Calculated properties

At the optB88-vdW//r²SCAN+rVV10 level, the reaction [C2H5O]* + MoOCl4 → Cl* + [C2H5O]MoOCl3 at a full inhibitor layer of ethanol (bound by EtOH → C2H5O* + ½ H2; 6.7 per nm²), less one molecule per cell, on TiN (100), bare (surface cell area 1.78 nm²) (remark: not checked against measurements) shows a net reaction energy with reactants and products at infinite separation of -0.12 eV.
According to r²SCAN+rVV10//rev-vdW-DF2, the reaction CH3C(CH)O* → CH3C(C)O* + H* on Ni(111) (remark: not checked against measurements) has a surface reaction energy ΔE, each adsorbate in its own cell of 0.14 eV.
At the rev-vdW-DF2//r²SCAN+rVV10 level, the reaction O-H* + O-Sn(NMe2)3* → (O)2Sn(NMe2)2* + HNMe2 (later ligand exchange; following O-H* + Sn(NMe2)4 → O-Sn(NMe2)3* + HNMe2; the grafted Sn is bonded to one O and one OH of the surface) on hydroxylated β-Ga2O3(010) surface (5.8 terminal OH nm⁻², 5.8 bridging OH nm⁻²) (1.37 nm² supercell) (remark: not checked against measurements; the initial surface has a lower form) shows an energy change of reaction, final state = separated products of 0.75 eV, a ΔE_r at the best site identified, products at infinite separation of -0.12 eV and an E_rxn, adsorbed final state, no desorption of -0.67 eV.
At the r²SCAN on r²SCAN+rVV10 geometries level, the reaction Si-O + H2O → Si-OH + H-O of one molecule with one Si-O bond in B-doped silica glass with B/Si = 4/15 (simulated as Si30B8O72) (representative scissile bond of 1.62 Å, attacked Si center 4-fold coordinated by O, departing O 2-fold by Si with a bond angle of 136°) (remark: the same calculation in r2SCAN+rVV10 missed its lab check on reaction energies; the glass is a bond-switching model) shows a net reaction energy E_rxn (reference: molecule in vacuum and empty glass matrix, negative values favorable) of 0.46 eV.
At the rev-vdW-DF2 level, CH3CH2CHC(a) → CH3CHCHC(a) + H(a) on CoSi(100)-Co/Si (remark: not checked against measurements) shows a surface reaction energy ΔE, each adsorbate in its own cell of 0.10 eV.
At the r²SCAN+rVV10 level, the reaction O-GaMe2* + O3 → O-GaMe(CH2-OOOH)* (oxidant's insertion; following O-H* + GaMe3 → O-GaMe2* + CH4; the grafted Ga is bonded to one O and one OH of the surface) on α-cristobalite SiO2(101) with 4.9 Q3 silanols (single Si-OH) per nm² (1.63 nm² supercell) (remark: not checked against measurements) shows a product energy referenced to the separated reactants of -2.19 eV and a reaction energy for the lowest-energy site found, from separated reactants to product of -2.27 eV.
According to rev-vdW-DF2//r²SCAN+rVV10, the reaction AlMe3 → AlMe2* + Me* (AlMe3 = trimethylaluminium) at a full inhibitor layer of acetic acid (bound by AcOH → C2H3O2* + ½ H2; 7.6 per nm²), less one molecule per cell, on bare Ru(0001) slab (surface cell area 1.57 nm²) (remark: not checked against measurements) has a reaction energy before product desorption, relative to the separated reactants of -1.33 eV.
At the rev-vdW-DF2 level, the reaction CCN* → CN* + C* on Si-terminated TaSi2(10-12) (remark: not checked against measurements; the surface itself rearranges) shows a surface reaction energy ΔE, each adsorbate in its own cell of 0.68 eV.
At the optB88-vdW//rev-vdW-DF2 level, the reaction RhO(MeCp)* → RhO* + (MeCp)* on Rh(111) (remark: this method puts whole depositions too far uphill) shows a surface reaction energy ΔE, each adsorbate in its own cell of 0.25 eV.
At the rev-vdW-DF2//r²SCAN+rVV10 level, the reaction Hf(NMe2)4 → Hf(NMe2)3* + NMe2* (Hf(NMe2)4 = tetrakis(dimethylamido)hafnium) at a full inhibitor layer of aniline (bound by aniline + OH* → C6H6N* + H2O; 2.7 per nm²) on amorphous MoO3 with 4.1 × 10¹⁴ OH/cm² (model of Mo native oxide) (surface cell area 1.46 nm²) (remark: not checked against measurements; one patch of a glass that a learned potential made) shows a reaction energy before product desorption, relative to the separated reactants of -1.37 eV.
According to RPBE//rev-vdW-DF2, Al(CH3)I_ads → Al(CH3)_ads + I_ads on aluminum-terminated theta-phase CuAl2(001) (remark: this method puts whole depositions too far uphill) has a surface reaction energy ΔE, each adsorbate in its own cell of 0.22 eV.
According to rev-vdW-DF2, the loss of one O atom from adsorbed CCHCO to the Ir(211) surface, leaving CCHC* and O* (remark: not checked against measurements) has a surface reaction energy ΔE, each adsorbate in its own cell of -0.07 eV.
At the r²SCAN+rVV10 level, the reaction AsH2* → AsH* + H* (decomposition of an adsorbed fragment; the group's H moves to a surface Si atom that is two bonds from its site, and its As atom bonds to a surface Si atom that is two bonds from its site) at the two atoms of one dimer (Si-AsH2 and Si-H) on otherwise clean Si(001)-(2×1) surface (2.36 nm² supercell) (remark: not checked against measurements; a bare dimer is flat rather than buckled in some state) shows a reaction energy to the product, at the best site found of -0.90 eV.
At the r²SCAN+rVV10//rev-vdW-DF2 level, PF3(a) → PF2(a) + F(a) on RhAl(110)-Al/Rh (remark: not checked against measurements) shows a surface reaction energy ΔE, each adsorbate in its own cell of -0.13 eV.
According to r²SCAN+rVV10, the reaction PH2* → PH* + H* (decomposition of an adsorbed fragment; the group's H moves to a surface Ge atom that is bonded to its site, and its P atom bonds to a surface Ge atom that is bonded to its site) at neighbouring atoms of two dimers in one row (Ge-PH2 and Ge-H) on otherwise clean Ge(001)-(2×1) surface (2.56 nm² supercell) (remark: not checked against measurements) has a reaction energy of -0.07 eV.
At the r²SCAN+rVV10//rev-vdW-DF2 level, the reaction SiCl* → Cl* + Si* on Mo/Si-terminated tetragonal MoSi2(110) (remark: not checked against measurements) shows a surface reaction energy ΔE, each adsorbate in its own cell of -0.35 eV.